Calculated properties

(001) N2H8ThW6S20Br8Cl6 surface (P-1), against: water
functional: band alignment (HSE06, as a correction to r2SCAN+rVV10)
remark: from the mean of two faces 0.6 eV apart
margin for making hydrogen at pH 7 by HSE06: 1.19 eV
margin for making oxygen at pH 7 by HSE06: 0.62 eV
limiting margin for splitting neutral water by HSE06 at the most stable face: 0.62 eV

pyrochlore Yb2V2O7
functional: r²SCAN
remark: the magnetic order is undecided
magnetic moment: 0.0 μB/atom
observed: saturation moment per atom 0.487 μB (pyrochlore, 4.2 K, fields up to 1.5 T)

TlCa7W8O32 (thallium calcium tungsten oxide) (P-4)
functional: r2SCAN+U+rVV10
shear modulus: 35 GPa
Young's modulus: 93 GPa

ZrZn2Al intermetallic (P4/mmm)
functional: GGA-PBEsol
shear modulus: 76 GPa
Young's modulus: 186 GPa

KAlTe2 (potassium aluminum telluride) (I-42d)
functional: G0W0 from r2SCAN (with r2SCAN's spin-orbit coupling added)
theoretical least direct gap by G0W0 with spin-orbit coupling: 3.44 eV
theoretical excess of the least direct gap over the band gap by G0W0 with spin-orbit coupling: 0.00 eV

ZnGaAl2SiN5 (P21), (10-1) surface
functional: r²SCAN
surface energy: 2.1 J/m2

RbScAl4CTeSe5 (Cm)
functional: evGW0 from r2SCAN
least direct gap by evGW0: 2.75 eV

KIrSb (potassium iridium antimonide) (P4/nmm)
functional: r2SCAN+rVV10
bulk modulus: 23 GPa

Co3Pt5 intermetallic (Cmmm), (221) facet
functional: RPBE
remark: on (221), next to Co
barrier to splitting adsorbed O2 in RPBE: 0.25 eV
transition-state energy for splitting O2 in RPBE: -0.55 eV

Ba8Ca2V6O25 (barium calcium vanadium oxide) (P3), O interstitial
functional: r²SCAN
binding energy of one added O atom: 0.99 eV
volume that one added O atom takes up: -0.2 Å³
change of the cell's net moment with one O atom added: 0.00 μB

KZr4N5 (potassium zirconium nitride) (R-3m)
functional: r²SCAN
bulk modulus: 170 GPa

WO2F2 (R3c)
functional: r2SCAN+rVV10
formation energy: -2.6 eV/atom

InAl2Sb3 (indium aluminum antimonide) (Imm2)
functional: r2SCAN+rVV10
density: 4.79 g/cm³
energy above competing phases: 9 meV/atom
cohesive energy: 3.30 eV/atom

YInS2 (R-3m)
functional: DD-r2SCANH with spin-orbit coupling
excess of the least direct gap over the band gap by DD-r2SCANH: 1.06 eV

In4SbTe3 (I4/mmm)
functional: r2SCAN+rVV10
bulk modulus: 53 GPa

Sc2Fe2RuAl intermetallic (Cmcm), temperature: 1600
functional: PET-OMat, by classical dynamics
mean linear thermal expansion from 300 K to 1600 K in dynamics under a universal potential: 13.2 10⁻⁶/K